DFT results

BEEF-vdW run on RhSrO6I (#149) finished: me* = 0.95 mₑ
optB88-vdW run on CdPb2O2Cl2 (#12), atomically thin sheet, 1 layer thick finished: me* = 0.79 mₑ
DFT (r2SCAN) run on YScS3 (Cmcm) finished: me* = 0.60 mₑ
DFT (PBEsol) run on HfSeH2 (#166), atomically thin sheet, 3L finished: me* = 0.61 mₑ